Simulation summary

## chalcopyrite copper aluminum sulfide(110) (I-42d), 7.4 Å thick film
LDA results
remark: doubtful: it includes the strain energy of another functional's geometry
surface energy γ: 0.7 J/m2

## In₃As₂Sb(11-20) (P3m1), 6.6 Å thick film
PBE results
remark: doubtful: it includes the strain energy of another functional's geometry
surface energy γ: 0.4 J/m2